First-principles data

At the HSE06 defect levels and relaxation energies in a Poisson and trap-rate device model level, Sc–VO–Al complex (threefold O site) in 4.4-nm-thick HfO₂ on 3.58-nm-thick SiO₂ shows a MW of 2.64 V, a log10 of the retention time in seconds of 6.27 and a common logarithm of the time to erase in seconds of -3.31.